Calculated properties

1. P<sub>2</sub>WO<sub>8</sub> (space group P-3m1), freestanding sheet, 2 layers: r2SCAN meta-GGA ionisation energy 10.13 eV
2. HfSTe (space group P21/m), sheet, 2 layers: r²SCAN+rVV10 ionisation energy 5.06 eV
3. CoTeBr (space group C2/m), freestanding sheet, 1 layer: r²SCAN+rVV10 ionisation energy 5.63 eV
4. (100)-oriented Sr<sub>2</sub>BaO<sub>3</sub> surface (space group Immm), 5.5 Å film: HISS ionisation energy 3.73 eV
5. LaO2 (space group Immm), (100) surface, 11.1 Å film: BLYP ionisation energy 3.12 eV
6. (100)-oriented CoSb2-type rhodium diphosphide surface, 15.8 Å film: rSCAN ionisation energy 5.41 eV
7. LaPtSbO6 (space group P312), (11-20) surface, 7.9 Å film: HSE06 hybrid DFT ionisation energy 6.94 eV
8. (11-20)-oriented Be<sub>2</sub>MgP<sub>2</sub> surface (space group P-3m1), 12.7 Å film: r2SCAN meta-GGA ionisation energy 4.83 eV
9. K2PtCl6-type potassium hexachlorotitanate(IV), (111) slab, 16.9 Å film: DFT (PBEsol) ionisation energy 6.71 eV
10. (001)-oriented ScSeS surface (space group C2/m), 15.1 Å film: r2SCAN meta-GGA ionisation energy 5.37 eV
11. Al2Si2O7, (010) film, about 12 Å thick (on the ordered crystal's own axes), with Sc for the outermost Al: DFT (PBEsol) ionisation energy 5.61 eV
12. CsK2At3 (space group P-3m1), (10-10) surface, 13.5 Å film: DFT-LDA ionisation energy 4.63 eV
13. lithium hexachlorohafnate (Li<sub>2</sub>HfCl<sub>6</sub>) (space group R-3), freestanding sheet, 1 layer: HSE06+D3 ionisation energy 9.10 eV
14. (010)-oriented antipolar orthorhombic zirconium(IV) oxide surface, 15.1 Å film: HISS ionisation energy 8.78 eV
15. Hg5S2Se2Te (space group I-4m2), (100) surface, 4.3 Å film: HSE06 hybrid DFT ionisation energy 5.59 eV
16. (100)-oriented HgNaCsTe<sub>2</sub> surface (space group I-4m2), 9.5 Å film: HSE06 hybrid DFT ionisation energy 4.60 eV
17. (110)-oriented chalcopyrite cadmium silicon diphosphide surface, 14.0 Å film: HISS+SOC ionisation energy 6.19 eV
18. AgAlO2, (100) film, about 11 Å thick, with Cu for the outermost Ag: r2SCAN meta-GGA ionisation energy 4.72 eV
19. (010)-oriented BiLuO<sub>4</sub> surface (space group C2/c), 10.9 Å film: TM ionisation energy 7.15 eV
20. InSiS<sub>3</sub> (space group P-31m), freestanding sheet, 3 layers: r²SCAN+D3(BJ) ionisation energy 6.44 eV
21. Mg2MnGaN4 (space group Pmn21), (010) surface, 11.4 Å film: HISS ionisation energy 5.03 eV
22. (11-20)-oriented NaBC surface (space group P6<sub>3</sub>/mmc), 7.0 Å film: optB88-vdW ionisation energy 2.87 eV
23. W5S7Se3, Sb substituting for S (site 3 of 7) in a sheet, 1 in 14: DFT (PBEsol) ionisation energy 5.28 eV
24. (010)-oriented Cd<sub>5</sub>S<sub>2</sub>SeTe<sub>2</sub> surface (space group Cm), 6.5 Å film: HSE06 hybrid DFT ionisation energy 6.02 eV
25. Cu2ZrS3 (space group P21/m), sheet, 1 layer: rVV10 ionisation energy 5.45 eV
26. AlInCl<sub>6</sub> (space group C2), freestanding sheet, 4 layers: OFR2 ionisation energy 7.84 eV
27. (010)-oriented AlBa<sub>2</sub>SiP surface (space group P2<sub>1</sub>/m), 17.3 Å film: r2SCAN meta-GGA ionisation energy 2.94 eV
28. AlGaS<sub>3</sub>, neutral vacant S site (next to 3 Al and 1 Ga) in a sheet, 20-atom cell: r²SCAN+D3(BJ) (remark: doubtful) ionisation energy 6.39 eV
29. (100)-oriented PtK<sub>2</sub>Sb<sub>2</sub> surface (space group Cmcm), 10.3 Å film: HISS ionisation energy 3.44 eV
30. InSbS2Se (space group P21/m), sheet, 2 layers: TM ionisation energy 5.75 eV
31. (100)-oriented MgRb<sub>2</sub>ClBr<sub>3</sub> surface (space group Immm), 10.0 Å film: r²SCAN+D3(BJ) ionisation energy 5.84 eV
32. YScTe3 (space group P21/m), (010) surface, 8.4 Å film: DFT (PBEsol) ionisation energy 5.57 eV